Simulation summary

Within rev-vdW-DF2, C2H5 adsorbed on (10-11)-oriented ε-TaN terminated by nitrogen atoms (remark: this method missed its lab check) is found to have a formation energy (against CH4(g) and H2(g)) of 0.11 eV.
F on O's site in amorphous InGaZnO4 of low density (4.75 g/cm³) (at an O site originally bonded to Zn at 2.06 Å, In at 2.07 Å, In at 2.09 Å, Fermi level at the conduction band minimum, against ½F2 and ½O2) was studied in HSE06 (relaxed in HSE06) (remark: a learned potential made the glass; not checked against measurements; one site in one model), where its formation energy (charge +1) equals -0.90 eV and its formation energy (charge -1) equals -1.10 eV.
atomic H adsorbed on Ru(0001) was studied in optB88-vdW//rev-vdW-DF2 (remark: the same calculation in rev-vdW-DF2 missed its lab check), where its formation energy (against H2(g)) equals -0.56 eV.
Within r2SCAN+rVV10//rev-vdW-DF2, CH3NH on Rh(111) (remark: the same calculation in rev-vdW-DF2 missed its lab check; the slab's lower magnetic state isn't used) is found to have a formation energy (against CH4(g), NH3(g) and H2(g)) of 0.32 eV.
atomic H adsorbed on Ir(111) precovered with 7.8 CO per nm² (1.03 nm² cell) was studied in r2SCAN+rVV10//rev-vdW-DF2 (remark: the same calculation in rev-vdW-DF2 missed its lab check on clean surfaces), where its formation energy (against H2(g)) equals -0.50 eV and its change in adsorption energy from the clean surface (positive if weaker) equals 0.12 eV.
Within r2SCAN+rVV10//rev-vdW-DF2, Mo(CO) adsorbed on Mo(110) precovered with 10.7 N per nm² (1.12 nm² cell) (remark: the same calculation in rev-vdW-DF2 missed its lab check on clean surfaces; the surface itself rearranges; the layer has a lower arrangement that the search missed) is found to have a formation energy (against Mo(s), CH4(g), H2O(g) and H2(g)) of 1.50 eV and a change in adsorption energy from the clean surface (positive if weaker) of -0.41 eV.
Within r2SCAN+rVV10//rev-vdW-DF2, SiBr adsorbed on Si-terminated HfSi(210) (axes b < c < a) (remark: the same calculation in rev-vdW-DF2 missed its lab check; some starts fell apart, so it may be short-lived) is found to have a formation energy (against SiH4(g), HBr(g) and H2(g)) of -1.36 eV.
Within rev-vdW-DF2, CHCHCC adsorbed on CoSi2(110) exposing both Co and Si atoms (remark: this method missed its lab check) is found to have a formation energy (against CH4(g) and H2(g)) of 5.44 eV.
Within RPBE//rev-vdW-DF2, TiI(ads) on TiSi2(111) (C54 phase, Si termination) with a precoverage of 8.8 Si/nm² (1.36 nm² of surface per periodic cell) (remark: the same calculation in rev-vdW-DF2 missed its lab check on clean surfaces) is found to have a formation energy (against Ti(s), HI(g) and H2(g)) of -2.17 eV and a change in adsorption energy from the clean surface (positive if weaker) of 0.01 eV.
MoH2Cp adsorbed on Mo/Si-terminated tetragonal MoSi2(110) was studied in RPBE//rev-vdW-DF2 (remark: the same calculation in rev-vdW-DF2 missed its lab check), where its formation energy (against Mo(s), CH4(g) and H2(g)) equals 5.51 eV.